Simulation summary

DFT-r2SCAN run on hexagonal WRe2N (P-6m2, no. 187) finished: heat of formation = 0.0 eV per atom
r2SCAN+rVV10, with faces that a learned potential relaxed and DFT didn't run on tetragonal ZnIn2SnP4 (I-42m, no. 121) finished: energy of formation of a 5 nm nanocrystal based on surface slabs optimised with an ML potential instead of DFT = -0.118 eV per atom
DFT-r2SCAN run on hexagonal Sr2Th3Si3C (P6_3/mcm, no. 193), (0001) facet, different surface termination finished: surface energy γ = 1.0 J m⁻²
DFT-HSE06 run on trigonal AlSi3C3N (P3m1, no. 156) finished: calculated minimum direct energy gap = 4.58 eV, density = 3.24 g/cm^3, energy relative to competing phases = 26 meV/atom
DFT-HSE06 run on Pd3As (P42/n) finished: magnetic moment per atom = 0.0 μB per atom
r2SCAN+rVV10 run on monoclinic Sn2Se3 (C2/m, no. 12) finished: magnetic moment per atom = 0.0 μB per atom
DFT-r2SCAN run on hexagonal TaAs (P6_3/mmc, no. 194) finished: volume per atom = 18 Å^3/atom
RPA, on RPBE's structures run on orthorhombic Ti2GeSi3 (Pmma, no. 51), (001) facet, sites: 1 finished: adsorption energy ΔE_ads of H at the random-phase approximation (RPA) level = 0.10 eV, ΔE_ads of CO at the RPA level = -0.55 eV, RPA relative adsorption energy E_ad(H) − E_ad(CO) = 0.66 eV
DFT-r2SCAN run on Sc5As4S2 (C2/m) finished: heat of formation = -1.6 eV per atom
DFT-r2SCAN run on orthorhombic W3TcSi8 (Cmcm, no. 63) finished: heat of formation = -0.3 eV per atom
DFT-HSE06 run on AlB3C3N2 (Aem2) finished: calculated band gap = 1.8 eV
HSE06+D3 run on monoclinic In(OH)2F (P2_1, no. 4) finished: calculated minimum direct energy gap = 4.46 eV, calculated fundamental gap including spin–orbit effects = 4.46 eV, density = 4.62 g/cm^3, energy relative to competing phases = 77 meV/atom
DFT-r2SCAN run on orthorhombic Li2NbO3 (Immm, no. 71) finished: density = 4.69 g/cm^3, energy relative to competing phases = 82 meV/atom, atomization energy per atom = 5.56 eV per atom, DOS(E_F) = 0.22 per eV per atom
DFT-r2SCAN run on Pt8Al (I4/mmm), (411) surface finished: electron work function = 5.4 eV
r2SCAN+rVV10 run on ZrVReO8 (P21) finished: volume per atom = 12 Å^3/atom
DFT-PBEsol run on Ir3Pt5P3 (I41md) finished: heat of formation = -0.4 eV per atom